With DFT (r2SCAN), we obtain for intermetallic Nb6FeAl (Pm-3) a volume per atom of 17.0 Å3/atom.

With r2SCAN+rVV10, we obtain for Gd2Ni3Si (P63/mmc) a B0 of 127 GPa.

Calculations on ThMn2Ge2 (I4/mmm) with DFT (r2SCAN) yield a volume per atom of 18.9 Å3/atom.

Calculations on the (130) facet of K2GeAs2 (Ibam) with r2SCAN+rVV10 yield a surface energy σ of 0.34 J/m².